Computed values

At the r2SCAN on HSE06 geometries level, the B–Mg complex (B_C–Mg_C) in cubic C (No. 227) (charge 0, spin 1/2, about Cs symmetry, nucleus: C with 3 C at 1.48 to 1.50 Å and 1 Mg at 1.87 Å, 2.92 Å from the atom with the most spin, mean of 2 alike) (remark: in a test radical the isotropic part was over 25% off the all-electron value) shows an isotropic ¹³C hyperfine coupling constant of 20.1 MHz and a ¹³C anisotropic hyperfine parameter b (A∥ = a + 2b) of 11.6 MHz.

At the DD-PBE0 on HSE06 geometries level, a substitutional Au impurity at the Si site (Au_Si) in 3C-SiC (3C polytype, charge +1, spin 1, about C1 symmetry, nucleus: C with 4 Si at 1.88 to 1.89 Å, 5.48 Å from the atom with the most spin, mean of 2 alike) (remark: the ground state is unsure) shows an isotropic ¹³C hyperfine coupling constant of 7.06 MHz, a ¹³C anisotropic hyperfine parameter b (A∥ = a + 2b) of 2.16 MHz and a Voronoi atomic spin population ρ of 0.039 electrons.